Compound & System & Method & Remark & Result \\
\hline
perovskite BaTiO$_{3}$ supercell of 8 formula units with 1 Ba replaced by Ti and another 1 Ba removed & lowest in energy of the configurations tested, no applied stress, space group Pm, referred to pseudocubic axes a ≤ b ≤ c & r2SCAN+rVV10 & not checked against measurements & a-axis length 3.862 Å; unit cell parameter b 3.872 Å; c 4.335 Å; volume per f.u. 64.81 Å3; average bond angle at the anions bridging octahedra 160.8 degrees; largest absolute difference between a cell angle and 90° 1.5 degrees \\
TiO$_{2}$ (anatase, 8 f.u.) with 2 of the Ti sites occupied by Dy and 1 of the O sites vacant & most stable of the configurations tested, unstressed, P1 space group, axes in the ideal anatase setting with a ≤ b & DFT (PBEsol) & not checked against measurements; the anatase cell is probably only metastable; the anatase cell is partly reconstructed & a-axis length 3.644 Å; unit cell parameter b 3.850 Å; c 10.527 Å; volume per f.u. 36.70 Å3; largest absolute difference between a cell angle and 90° 5.5 degrees \\